Calculated properties

PBEsol predicts that TlInS2-II (R-3m) has a total magnetic moment per atom of 0.00 μ_B/atom.
r2SCAN with independent particles and r2SCANh's gap, at long wavelengths gives Ta$_2$Ba$_3$O$_5$N$_2$ (Cmc2$_1$, #36) (gap: own, wavelength: 589, thickness: 500) a zero-frequency IPA refractive index n(0) of 2.30 and an independent-particle birefringence Δn in the long-wavelength limit of 0.208.
r2SCAN gives enstatite (MgSiO$_3$) a ρ$_{calc}$ of 3.21 g/cm³, an energy relative to competing phases of -6 meV/atom and a cohesive energy per atom of 6.05 eV atom⁻¹. Experiment gives MgSiO3 (Pbca) a density of 3.2 g/cm³ (enstatite, approximate value).
r2SCAN predicts that a (101) slab of WLi$_2$SiN$_4$ (I-4, #82) has a surface energy γ of 1.51 J/m2.